Calculated properties

Na2ZnSiTe4 in I-4 was studied in MS2 (remark: doubtful: it includes the strain energy of another functional's geometry), where its formation energy equals -0.50 eV/atom.